Simulation summary

lutetium tantalum nitride Lu₃TaN₄ (No. 65)
functional: DFT-PBEsol
formation energy per atom: -1.78 eV atom⁻¹

KAgZn₃S₃O (No. 8)
functional: hybrid DFT (HSE06)
formation energy per atom: -0.89 eV atom⁻¹

indium gold bismuth antimonide In₃Au₆BiSb₂ (No. 1)
functional: DFT (r2SCAN)
formation energy per atom: -0.12 eV atom⁻¹

titanium vanadium tungsten nitride TiVWN₃ (No. 174)
functional: DFT (r2SCAN)
formation energy per atom: -1.23 eV atom⁻¹

CaScTaIr2 (I-4m2)
functional: optB88-vdW
formation energy per atom: -0.74 eV atom⁻¹

BaAgGa (P4/nmm)
functional: DFT (r2SCAN)
formation energy per atom: -0.31 eV atom⁻¹

barium yttrium lutetium oxide Ba₄YLu₃O₁₀ (No. 5)
functional: hybrid DFT (HSE06)
formation energy per atom: -3.19 eV atom⁻¹

Sc₂Ge₂S₇ (No. 12)
functional: optB86b-vdW
remark: doubtful: it includes the strain energy of another functional's geometry
formation energy per atom: -1.00 eV atom⁻¹

Sr-Ca-Pt-Cd compound SrCaPt₂Cd (No. 44)
functional: hybrid DFT (HSE06)
formation energy per atom: -0.83 eV atom⁻¹

Pt-In compound PtIn₄ (No. 221)
functional: hybrid DFT (HSE06)
remark: doubtful: it includes the strain energy of another functional's geometry
formation energy per atom: -0.20 eV atom⁻¹

titanium indium silicide TiInSi (No. 63)
functional: hybrid DFT (HSE06)
formation energy per atom: -0.26 eV atom⁻¹

InCu₂SiS₄ (No. 121)
functional: hybrid DFT (HSE06)
remark: doubtful: it includes the strain energy of another functional's geometry
formation energy per atom: -0.51 eV atom⁻¹

mercury indium selenide HgIn₂Se₄ (No. 111)
functional: DFT (r2SCAN)
formation energy per atom: -0.59 eV atom⁻¹

In3Ga2P4Sb (R3m)
functional: DFT (r2SCAN)
formation energy per atom: -0.30 eV atom⁻¹

Cu₂HgGeTe₃Se (No. 8)
functional: DFT-PBEsol
formation energy per atom: -0.11 eV atom⁻¹

Ca₂MoSeO₈ (No. 82)
functional: DFT (LDA)
formation energy per atom: -2.44 eV atom⁻¹

B₅AlN₄As₂ (No. 156)
functional: WC
remark: doubtful: it includes the strain energy of another functional's geometry
formation energy per atom: -0.44 eV atom⁻¹

titanium cobalt hydride Ti₂CoH₂ (No. 139)
functional: DFT (r2SCAN)
formation energy per atom: -0.45 eV atom⁻¹

Tl₂HfBr₂I₄ (No. 12)
functional: DFT-PBEsol
formation energy per atom: -1.08 eV atom⁻¹

Rb2AcYTeS3 (Pm)
functional: DFT (r2SCAN)
formation energy per atom: -2.04 eV atom⁻¹

Mg-Er compound Mg₃Er (No. 225)
functional: DFT-PBEsol
formation energy per atom: -0.09 eV atom⁻¹

ordered Ba₀.₂Sr₀.₈ (No. 166)
functional: hybrid DFT (HSE06)
formation energy per atom: 0.02 eV atom⁻¹

ordered Ge₀.₅Si₀.₅O₂ (No. 65)
functional: RPA@r²SCAN
formation energy per atom: -2.39 eV atom⁻¹

potassium thorium tin selenide K₂ThSnSe₄ (No. 10)
functional: DFT-PBEsol
formation energy per atom: -1.28 eV atom⁻¹